Simulation summary

When Au1 Na1 Te1 (space group Cmcm) is calculated with r2SCAN+rVV10, the net magnetic moment μ is 0.00 μB per atom.

When Ba1 Mg2 N2 (space group P3̄m1) is calculated with DFT-r2SCAN, the net magnetic moment μ is 0.00 μB per atom.